Computed values

Q: What does HSE06 hybrid DFT give for Cu<sub>3</sub>AgCd<sub>2</sub>Si<sub>2</sub>Te<sub>8</sub> in C2, #5?
A: The ΔE<sub>f</sub> is -0.30 eV/atom.